DFT results

| Crystal | Space group | Method | ΔE_f [eV atom⁻¹] |
|---|---|---|---|
| orthorhombic thallium gallium bromide Tl3GaBr6 | Cmc21, no. 36 | r2SCAN+rVV10 | -0.9 |
| monoclinic La2Au7Al3 intermetallic | P2/m, no. 10 | r2SCAN | -0.7 |
| La2CoRhGe4 | Amm2 | r2SCAN | -0.8 |
| monoclinic calcium copper tungsten oxide Ca2CuWO6 | P21/c, no. 14 | r2SCAN+U | -2.5 |